{"formula": "dried amorphous SiO2, with strained, exposed Si and 1.4 free OH per nm²", "case": "reaction O-H* + Ru(tmm)(CO)3 → O-Ru(CO)3(tmm·H)* (Ru(tmm)(CO)3 = tricarbonyl(trimethylenemethane)ruthenium), 1.45 nm² cell", "xc": "r²SCAN+rVV10", "remark": "one patch of a glass that a learned potential made; the saddle covers only part of the step; the saddle may be that of another motion; the slab has a lower form", "q_Bader of the reacting O atom at the transition state [e]": -1.47, "q_Bader of the reacting H atom at the transition state [e]": 0.60, "q_Bader of the reacting Ru atom at the transition state [e]": 0.94, "q_Bader of the reacting C atom at the transition state [e]": -0.16}
{"formula": "gaseous CH3N(CH3)CH2CHNCH3", "case": "10 Pa in 100 Pa of N2", "xc": "unimolecular rate theory on ωB97M-V//PBE0-D3(BJ)", "remark": "this method missed its lab check on main-group rates; faster routes may be missing", "log k upper limit (base 10, k in s⁻¹) for total one-step unimolecular decomposition at 100 °C": -18.9, "log k upper limit (base 10, k in s⁻¹) for total one-step unimolecular decomposition at 200 °C": -10.7, "log k upper limit (base 10, k in s⁻¹) for total one-step unimolecular decomposition at 300 °C": -5.3, "log k upper limit (base 10, k in s⁻¹) for total one-step unimolecular decomposition at 400 °C": -1.5, "temperature giving an upper bound of 0.01 s⁻¹ on the total first-order rate constant for one-step unimolecular decomposition [°C]": 385}
{"formula": "GaF6³⁻ (aq)", "case": "singlet state, octahedral geometry", "xc": "B3LYP-D4/C-PCM with 12 explicit outer waters", "d_avg(Ga–F) [angstrom]": 1.931, "hydrogen-bond number N_HB (donor: solute, acceptor: outer waters)": 0.00, "number of H-bonds accepted from outer-shell waters": 11}
{"formula": "amorphous multicomponent oxide with In, Ga and Zn cations in a mole ratio of 4:1:1", "case": "O atom (bonded to 4 In; to 3 In without the defect; 3.07 Å from the defect) at an O vacancy holding two H (charge 0; as two H on metals; the missing O was bonded to 2 In, 1 Ga and 1 Zn; nearest metals Ga at 2.0 Å, In at 2.4 Å, Zn at 2.4 Å, In at 2.5 Å and In at 3.2 Å)", "xc": "HSE06 on r²SCAN geometries", "remark": "such values missed their lab check; a learned potential made the glass", "¹⁷O quadrupole coupling constant (C_Q) [MHz]": 5.64}
{"formula": "wurtzite-structure AlN with 4.17% of its cation sites occupied by Yb", "case": "0 GPa, Al46Yb2N48 quasirandom supercell, single configuration", "xc": "DFT-PBEsol", "remark": "not checked against measurements", "lattice parameter a [angstrom]": 3.139, "c [angstrom]": 5.006}
{"formula": "amorphous multicomponent oxide with In, Ga and Zn cations in a mole ratio of 1:1:4", "case": "O atom (bonded to 4 Zn at 1.94 to 2.08 Å), pristine, quenched model 3", "xc": "r²SCAN with semicore states", "remark": "such values missed their lab check; a learned potential made the glass", "¹⁷O quadrupole coupling constant (C_Q) [MHz]": 3.78}
{"formula": "ZrSi2", "sg": "Cmcm", "xc": "RPBE + defect scattering theory", "remark": "not checked against measurements", "vacancy resistivity per at.% of Si in excess of stoichiometry, dilute limit, for vacant Zr sites [μΩ·cm]": 61.0}
{"formula": "4H-SiC(0001), with one H on each top Si atom", "xc": "HSE06//r²SCAN+rVV10", "remark": "a thin slab's edges, which may be those of its other face", "E_V relative to E_vac [eV]": -6.51, "CBM vs. vacuum [eV]": -3.08}
{"formula": "Sc-substituted polar orthorhombic Hf0.5Zr0.5O2 with Sc on 6.25% of cation sites and 1.56% of the O sites vacant to compensate it", "case": "(111)-oriented film at 0% biaxial strain, single Hf15Zr15Sc2O63 special quasirandom structure", "xc": "DFT-r2SCAN", "remark": "not checked against measurements", "lattice parameter a [angstrom]": 5.252, "cell parameter b [angstrom]": 5.048, "c [angstrom]": 5.096}
{"formula": "bare, unpassivated NiSi(010) (space group No. 62, Pnma setting, b shortest)", "case": "Cl atom (bonded to Si, and to Ni of the surface; one of 2 alike) of intact adsorbed SiH2Cl2, surface coverage 0.89 nm⁻²", "xc": "r²SCAN ΔSCF on r²SCAN+rVV10 geometries", "remark": "not checked against measurements; the thin slab distorts; the surface is metastable, as it has a lower form; at best metastable, as a reacted form is lower", "ΔBE(Cl 2p3/2) vs. Cl bonded to Si in SiH2Cl2(g) (adsorbate-free surface work function Φ added) [eV]": -3.17, "Cl 2p3/2 binding-energy shift excluding final-state relaxation, relative to Cl bound to Si in gaseous SiH2Cl2 and aligned to the vacuum level by adding the adsorbate-free work function [eV]": -0.16, "final-state term of ΔBE(Cl 2p3/2) vs. Cl bonded to Si in gas-phase SiH2Cl2, after adding the work function Φ of the adsorbate-free surface [eV]": -3.01}
{"formula": "(-111)-oriented monoclinic HfO2 after surface hydroxylation (2.3 × 10¹⁴ terminal and 2.3 × 10¹⁴ bridging OH groups/cm²)", "case": "C atom (in C6H15O3Si; bonded to 2 H, O and C; one of 3 alike) of the adsorbed product of the step O-H* + Si(OEt)4 → O-Si(OEt)3* + EtOH, surface coverage 0.76 nm⁻²", "xc": "HSE06 ΔSCF on r²SCAN+rVV10 geometries", "remark": "its lab check passed, but had no case like this; the product may have lower forms", "C 1s XPS binding energy referred to the vacuum level of the surface before adsorption and calibrated to a single measured peak [eV]": 291.32}
{"formula": "Si", "case": "Fe_{i}–Ga_{Si} pair, S = 3/2 center, net charge 0, symmetry ~C3v", "xc": "r²SCAN on HSE06 geometries", "summed spin population Σρ(Fe) [electrons]": 2.63, "summed spin population Σρ(Ga) [electrons]": 0.04, "summed spin population Σρ(Si) [electrons]": 0.33}